1. zinc-blende Si$_{0.5}$Ge$_{0.5}$ (space group F$\bar{4}$3m), Cr at the Si position (CrSi), an ordered alloy, charge -1, spin 3/2, about C3v symmetry, nucleus: Si with 4 Ge at 2.37 to 2.40 Å, 4.07 Å from the atom with the most spin, mean of 3 alike: r²SCAN on HSE06 geometries (remark: may be spin-contaminated) Voronoi atomic spin population ρ 0.021 electrons
2. silicon (Si), S–Ni defect pair ($\mathrm{S_{Si}}$–$\mathrm{Ni_{i}}$), charge +1, spin 1/2, about C1 symmetry, nucleus: Si with 4 Si at 2.34 to 2.36 Å, 7.01 Å from the atom with the most spin: PBEsol on HSE06 geometries Voronoi atomic spin population ρ 0.007 electrons
3. monoclinic hafnium dioxide (space group P2$_1$/c), Ba–N defect pair (BaHf–NO), charge +2, spin 1/2, on the O site with 3 Hf at a mean 2.08 Å, about C1 symmetry, nucleus: Hf with 6 O at 2.00 to 2.22 Å, 3.26 Å from the atom with the most spin: DD-PBE0 on HSE06 geometries Voronoi atomic spin population ρ 0.006 electrons
4. rutile titania, Cr at the Ti position (CrTi), charge +1, spin 1/2, about C1 symmetry, nucleus: Cr with 6 O at 1.62 to 2.25 Å, part of the defect and with the most spin: r²SCAN on HSE06 geometries Voronoi atomic spin population ρ 1.100 electrons
5. α-aluminium oxide, Cl–F defect pair (ClO–FO), charge +1, spin 1/2, about C1 symmetry, nucleus: Al with 4 O at 1.77 to 2.01 Å and 1 Cl at 2.18 Å, 2.56 Å from the atom with the most spin: DD-PBE0 on HSE06 geometries (remark: this charge is never the stable one) Voronoi atomic spin population ρ 0.237 electrons
6. wurtzite AlN (space group P63mc), Ti on Al's site, charge 0, spin 1/2, about Cs symmetry, nucleus: Ti with 4 N at 1.96 to 2.06 Å, part of the defect and with the most spin: DFT-HSE06 Voronoi atomic spin population ρ 0.872 electrons, s-projected spin magnetization within the atom's PAW sphere 0.007 electrons, PAW-sphere p spin population of the atom 0.006 electrons, d-projected spin magnetization within the atom's PAW sphere 0.829 electrons
7. ordered Hf$_{0.5}$Zr$_{0.5}$O$_2$ (space group Pc), La–Ta defect pair (LaHf–TaHf), polar orthorhombic phase, Hf and Zr in alternate (001) planes, charge -1, spin 1/2, about C1 symmetry, nucleus: Hf with 7 O at 2.04 to 2.27 Å, 5.11 Å from the atom with the most spin: DFT-HSE06 Voronoi atomic spin population ρ 0.000 electrons
8. α-quartz SiO2 (space group P3221), Hf on Si's site next to Sn on Si's site, charge +1, spin 1/2, about C1 symmetry, nucleus: Si with 4 O at 1.60 to 1.62 Å, 4.67 Å from the atom with the most spin: DD-PBE0 on HSE06 geometries Voronoi atomic spin population ρ 0.000 electrons
9. rutile stannic oxide (space group P4$_2$/mnm), Sc at the Sn position (ScSn), charge 0, spin 1/2, about Cs symmetry, nucleus: Sn with 6 O at 2.01 to 2.18 Å, 2.18 Å from the atom with the most spin: DD-PBE0 on HSE06 geometries Voronoi atomic spin population ρ -0.006 electrons
10. gallium(III) phosphide (GaP), N–O defect pair (NP–OP), charge 0, spin 1/2, about Cs symmetry, nucleus: Ga with 4 P at 2.36 Å, 3.89 Å from the atom with the most spin, mean of 2 alike: DD-PBE0 on HSE06 geometries Voronoi atomic spin population ρ 0.019 electrons
11. zinc-blende GaAs (space group F-43m), O on As's site next to Se on As's site, charge +1, spin 1/2, about Cs symmetry, nucleus: Ga with 2 As at 2.46 Å and 1 Se at 2.58 Å, with the most spin: DD-PBE0 on HSE06 geometries (remark: this charge is never the stable one) Voronoi atomic spin population ρ 0.374 electrons
12. HfSiO4 (space group I41/amd), Ti on Hf's site next to a vacancy of O, charge +1, spin 1/2, about Cs symmetry, nucleus: Si with 4 O at 1.62 to 1.63 Å, 3.46 Å from the atom with the most spin: DFT-HSE06 Voronoi atomic spin population ρ 0.002 electrons, s-projected spin magnetization within the atom's PAW sphere 0.001 electrons, PAW-sphere p spin population of the atom 0.001 electrons
13. β-Ga2O3 (space group C2/m), Fe on Ga's site next to Si on Ga's site, charge +1, spin 5/2, on the Ga site with 4 O at a mean 1.84 Å and the Ga site with 6 O at a mean 2.00 Å, about Cs symmetry, nucleus: Fe with 6 O at 1.95 to 2.12 Å, part of the defect and with the most spin: r²SCAN on HSE06 geometries Voronoi atomic spin population ρ 4.204 electrons
14. 4H-silicon carbide, O–Ti defect pair (OC–TiSi), 4H polytype, charge -1, spin 1/2, on the hexagonal site of C and the quasi-cubic site of Si, about Cs symmetry, nucleus: Si with 4 C at 1.85 to 1.89 Å, 2.93 Å from the atom with the most spin, mean of 2 alike: r²SCAN on HSE06 geometries Voronoi atomic spin population ρ 0.016 electrons
15. germanium (Ge), N–Si defect pair (NGe–SiGe), at the measured lattice, charge 0, spin 1/2, about Cs symmetry, nucleus: Ge with 4 Ge at 2.45 Å, 4.0 Å from the atom with the most spin, mean of 2 alike: DD-PBE0 on HSE06 geometries Voronoi atomic spin population ρ 0.035 electrons
16. tetragonal zirconium orthosilicate (ZrSiO$_4$) (space group I4$_1$/amd), Al–H defect pair ($\mathrm{Al_{Si}}$–$\mathrm{H_{i}}$), charge +1, spin 1/2, about C1 symmetry, nucleus: Si with 4 O at 1.62 to 1.63 Å, 3.44 Å from the atom with the most spin: DFT-HSE06 Voronoi atomic spin population ρ -0.001 electrons, PAW-sphere p spin population of the atom -0.001 electrons
17. cubic diamond (carbon), Be–C defect pair ($\mathrm{Be_{C}}$–$\mathrm{C_{i}}$), charge -1, spin 1/2, about C1 symmetry, nucleus: C with 3 C at 1.25 to 1.45 Å and 1 Be at 1.82 Å, part of the defect, 1.25 Å from the atom with the most spin: r²SCAN on HSE06 geometries (remark: this charge is never the stable one) Voronoi atomic spin population ρ -0.036 electrons
18. monoclinic zirconium oxide, Mo at the Zr position (MoZr), charge -1, spin 3/2, about C1 symmetry, nucleus: Zr with 7 O at 2.06 to 2.27 Å, 3.18 Å from the atom with the most spin: PBEsol on HSE06 geometries Voronoi atomic spin population ρ 0.009 electrons
19. cubic yttrium(III) oxide, Zr at the Y position (ZrY), charge 0, spin 1/2, on the Y site with 6 O at a mean 2.28 Å, about C3 symmetry, nucleus: Y with 6 O at 2.24 to 2.34 Å, 3.81 Å from the atom with the most spin, mean of 3 alike: PBEsol on HSE06 geometries Voronoi atomic spin population ρ 0.057 electrons
20. magnesia (MgO), Ga–N defect pair (GaMg–NO), charge +1, spin 1/2, about C2v symmetry, nucleus: Mg with 5 O at 2.04 to 2.13 Å and 1 N at 2.17 Å, 2.17 Å from the atom with the most spin, mean of 4 alike: DD-PBE0 on HSE06 geometries Voronoi atomic spin population ρ 0.015 electrons
21. indium(III) phosphide (InP), Si–vacancy defect pair (SiIn–VP), charge +1, spin 1/2, about Cs symmetry, nucleus: P with 4 In at 2.54 to 2.59 Å, 6.62 Å from the atom with the most spin, mean of 2 alike: DD-PBE0 on HSE06 geometries Voronoi atomic spin population ρ 0.018 electrons
22. hexagonal lanthanum(III) oxide (space group P$\bar{3}$m1), N–Sr defect pair (NO–SrLa), charge +3, spin 1/2, on the O site with 4 La at a mean 2.39 Å, about C1 symmetry, nucleus: La with 6 O at 2.36 to 2.60 Å and 1 N at 2.68 Å, 2.68 Å from the atom with the most spin, mean of 2 alike: DD-PBE0 on HSE06 geometries Voronoi atomic spin population ρ 0.002 electrons